DFT results

Ti₂V [No. 194] / GGA-PBEsol / energy of formation: 0.1 eV/atom
BrFeO₃Sr₂ [No. 129] / r2SCAN+rVV10 / energy of formation: -2.6 eV/atom
CaMoO₇W [No. 1] / r²SCAN / shear modulus: 23 GPa / Young's modulus: 60 GPa
FeMg₂NiO₄ [No. 74] / r2SCAN+U / volume: 10 Å³/atom
O₃SbV [No. 62] / r2SCAN+U / density: 6.21 g/cm³ / energy above competing phases: 173 meV/atom
F₇LiV₂ [No. 20] / r2SCAN+rVV10 / volume: 11 Å³/atom
AcPdBi [F-43m] / r2SCAN+rVV10 / volume: 30 Å³/atom
Ag₂BaGeS₄ [No. 121] / r²SCAN / net moment: 0.0 μB/atom